Computed values

[GGA-PBEsol] CaSe (space group P63/mmc): mean high-frequency relative permittivity = 4.522, polarization-averaged long-wavelength refractive index = 2.127, Δn (ne − no) = 0.207; vs experiment: CaSe (B1, Fm-3m): refractive index = 2.274 (at 589 nm); CaSe (rock-salt, Fm-3m): electronic permittivity = 5.04
[r²SCAN] A15 iron: near-Fermi-level density of states (DOS, window half-width ≈ 0.2 eV) = 0.765 states/eV per atom, spin polarization P close to the Fermi level = -67.77 %, largest on-site spin moment = 2.819 μB; vs experiment: Fe (γ (fcc)): ordered moment = 0.7 μB (for Fe, precipitates in fcc copper, 1.5-4.6 K, neutron diffraction)
[MACE-MPA-0 (machine-learned potential)] Pb4Mg2S3Se3 (space group C2/m) (remark: without LO-TO splitting): highest Γ-point phonon frequency = 217 cm⁻¹
[PBEsol+DMFT] Mo2RhPt (space group P4/mmm): calculated energy band gap = 0.00 eV
[GGA-PBEsol] HfNi2P2 (space group P-3m1): ρλ figure of merit for c-axis transport = 7.392 10⁻¹⁶ Ω m², Voigt-Reuss-Hill Poisson ratio ν_VRH = 0.325, aggregate compressional wave velocity VP = 5.660 km s⁻¹, polycrystalline transverse sound velocity = 2.880 km s⁻¹, Debye temperature from elastic constants = 400.1 K
[r²SCAN] SiGe7 (space group P-4m2), at 4 GPa: cell volume per atom = 21.4 Å³ per atom
[r²SCAN] barium metaniobate (space group C2/m) (remark: without LO-TO splitting): highest Γ-point phonon frequency = 850 cm⁻¹
[WC] GaAl2BSb4 (space group Amm2): cell volume per atom = 26.0 Å³ per atom
[r²SCAN] Hf4GaGeC2 (space group P-6m2): near-Fermi-level density of states (DOS, window half-width ≈ 0.2 eV) = 0.321 states/eV per atom
[AM05] MgRh5 (space group P-62m): near-Fermi-level density of states (DOS, window half-width ≈ 0.2 eV) = 1.222 states/eV per atom
[PBEsol+D3(BJ)] sulfur(IV) oxide (space group Aea2): lowest zone-center optical phonon frequency (negative if imaginary) = 61.45 cm⁻¹
[HSE] MgYAu2Zn2 (space group P-3m1): near-Fermi-level density of states (DOS, window half-width ≈ 0.2 eV) = 0.388 states/eV per atom, GH = 29.67 GPa, Young's modulus (Voigt–Reuss–Hill average) = 79.66 GPa, C11 = 154.9 GPa, C12 = 89.83 GPa, C13 = 50.96 GPa
[HSE] Nb2TiSiC4 (space group P3m1): calculated energy band gap = 0.00 eV
[GGA-PBEsol] KAgGa2S4 (space group I-42m): lowest zone-center optical phonon frequency (negative if imaginary) = 41.32 cm⁻¹
[PET-OMAD-S (machine-learned potential)] BaYAgSSe2 (space group Cmcm): formation enthalpy = -1.63 eV per atom
[GGA-PBEsol] Cd4SeTe3 (space group Cmmm): cell volume per atom = 25.8 Å³ per atom